Calculations on intact adsorbed benzaldehyde on am-SiO2 with a surface concentration of 4.1 Si-CH3 moieties per nm² (θ = 0.69 nm⁻²) with r²SCAN on r²SCAN+rVV10 geometries (remark: one small patch, and a learned potential made the glass; at best metastable, as a reacted form is lower) yield a shift of the vacuum level by the adsorbate (relative to the adsorbate-free surface) of -0.16 eV.